Compound	Symmetry	System	Functional	Remark	Result
Ti2TaAl3	Cmmm	(010) surface, 11.9 Å film	MS-B86bl	-	D(E) averaged from about 0.2 eV below to about 0.2 eV above EF 0.708 states/eV per atom
NbPt(100) slab	Pmma, orthorhombic	11.5 Å thick film	r2SCAN	-	D(E) averaged from about 0.2 eV below to about 0.2 eV above EF 0.918 states/eV per atom
LaPd₅Ag₂	I4/mmm, tetragonal	-	GAM	-	D(E) averaged from about 0.2 eV below to about 0.2 eV above EF 0.233 states/eV per atom
Y7Pd2S2	-	(010) film, about 15 Å thick (on the ordered crystal's own axes), with La for the outermost Y	SG4	-	D(E) averaged from about 0.2 eV below to about 0.2 eV above EF 1.128 states/eV per atom
CaFeIrP₂(100) slab	I-4m2, tetragonal	3.9 Å thick film	LDA	-	D(E) averaged from about 0.2 eV below to about 0.2 eV above EF 0.914 states/eV per atom; DOS spin polarization near EF -24.79 %
NiBi2	Pa-3	(110) surface, 9.2 Å film	HISS	-	D(E) averaged from about 0.2 eV below to about 0.2 eV above EF 0.387 states/eV per atom
SrCa2Zn2Si2	R-3m	(11-20) surface, 8.3 Å film	r2SCAN	-	D(E) averaged from about 0.2 eV below to about 0.2 eV above EF 0.547 states/eV per atom
Ta₄SiSe₈(001) slab	F-43m, cubic	5.2 Å thick film	MVS	-	D(E) averaged from about 0.2 eV below to about 0.2 eV above EF 0.504 states/eV per atom
Fe₂Co(110) slab	I4/mmm, tetragonal	9.9 Å thick film	HSE06	doubtful: the cells may be in different spin or electronic states, so their differences needn't come from the stated change	D(E) averaged from about 0.2 eV below to about 0.2 eV above EF 0.296 states/eV per atom; DOS spin polarization near EF -12.41 %; maximum local spin moment 3.290 μ_B
LaIr₄B₄(001) slab	P4₂/n, tetragonal	5.9 Å thick film	r2SCAN+SOC	-	D(E) averaged from about 0.2 eV below to about 0.2 eV above EF 0.420 states/eV per atom
HfRhPtIn	-	(100) slab, thickness ≈ 8 Å, Tl substituted for the outermost In	r2SCAN	-	D(E) averaged from about 0.2 eV below to about 0.2 eV above EF 0.592 states/eV per atom
Ir₃Cu₄Al₃	P2/m, monoclinic	-	HSE06	-	D(E) averaged from about 0.2 eV below to about 0.2 eV above EF 0.356 states/eV per atom
MgHf₄Zn₅(110) slab	P4/mmm, tetragonal	4.6 Å thick film	HSE06	-	D(E) averaged from about 0.2 eV below to about 0.2 eV above EF 0.583 states/eV per atom
Hf₆NO	R-3, rhombohedral	-	HSE06	-	D(E) averaged from about 0.2 eV below to about 0.2 eV above EF 0.289 states/eV per atom
Pt₂AuGa₂(100) slab	P4/mbm, tetragonal	3.7 Å thick film	r2SCAN	-	D(E) averaged from about 0.2 eV below to about 0.2 eV above EF 0.418 states/eV per atom
TiRhSi	Pnma	(100) surface, 12.4 Å film	SCAN+rVV10	-	D(E) averaged from about 0.2 eV below to about 0.2 eV above EF 0.664 states/eV per atom
Ir₆Al₂B	-	(111) slab, around 9 Å in thickness, indices relative to the ordered structure's axes, outermost Al exchanged for In	HSE06	-	D(E) averaged from about 0.2 eV below to about 0.2 eV above EF 0.587 states/eV per atom
ThCr2Si2-type GdIr₂Si₂(100) slab	-	4.0 Å thick film	PBEsol+SOC	not the ground state	D(E) averaged from about 0.2 eV below to about 0.2 eV above EF 0.857 states/eV per atom; maximum local spin moment 6.716 μ_B; maximum absolute site-resolved orbital moment m_orb 0.112 μ_B
Mg2RuSn	P63/mmc	(11-20) surface, 9.1 Å film	PBEsol	-	D(E) averaged from about 0.2 eV below to about 0.2 eV above EF 0.522 states/eV per atom
Rh₂InSn(100) slab	I4/mmm, tetragonal	4.4 Å thick film	PBEsol	-	D(E) averaged from about 0.2 eV below to about 0.2 eV above EF 0.924 states/eV per atom
Sc₅RhGa₄(110) slab	P4/mmm, tetragonal	4.7 Å thick film	PBEsol	doubtful	D(E) averaged from about 0.2 eV below to about 0.2 eV above EF 0.978 states/eV per atom
LaPdAuSn₂	P2₁/m, monoclinic	-	HSE06	-	D(E) averaged from about 0.2 eV below to about 0.2 eV above EF 0.343 states/eV per atom
Hf₄FePt(101) slab	P4/mcc, tetragonal	8.3 Å thick film	HSE06	-	D(E) averaged from about 0.2 eV below to about 0.2 eV above EF 0.721 states/eV per atom
MoNi₂Si₃(11-20) slab	R3m, rhombohedral	5.6 Å thick film	HSE06	-	D(E) averaged from about 0.2 eV below to about 0.2 eV above EF 0.469 states/eV per atom
Ti2NbCo	P4/mmm	-	LDA	-	D(E) averaged from about 0.2 eV below to about 0.2 eV above EF 1.075 states/eV per atom; Fermi-surface average of vF 2.753 10⁵ m/s
WRuNi₂(100) slab	I-4m2, tetragonal	5.5 Å thick film	r2SCAN	-	D(E) averaged from about 0.2 eV below to about 0.2 eV above EF 1.179 states/eV per atom
NbPt6Ni2	C2/m	(100) surface, 16.5 Å film	HSE12s	-	D(E) averaged from about 0.2 eV below to about 0.2 eV above EF 0.587 states/eV per atom
IrZn8	-	(100) film, about 8 Å thick ({110} on the underlying cubic axes), with Hg for the outermost Zn	r2SCAN	-	D(E) averaged from about 0.2 eV below to about 0.2 eV above EF 0.346 states/eV per atom
RhSn4	Ccce	-	HSE06	-	D(E) averaged from about 0.2 eV below to about 0.2 eV above EF 0.303 states/eV per atom
B2 TiRu	Pm-3m	(110) surface, 6.5 Å film	PBEsol	-	D(E) averaged from about 0.2 eV below to about 0.2 eV above EF 0.750 states/eV per atom
Y₂ZnSn(010) slab	P2₁/m, monoclinic	4.2 Å thick film	r2SCAN+D3(BJ)-ATM	-	D(E) averaged from about 0.2 eV below to about 0.2 eV above EF 1.378 states/eV per atom
Ti₄Mo₃(010) slab	Cm, monoclinic	7.9 Å thick film	r2SCAN	-	D(E) averaged from about 0.2 eV below to about 0.2 eV above EF 1.120 states/eV per atom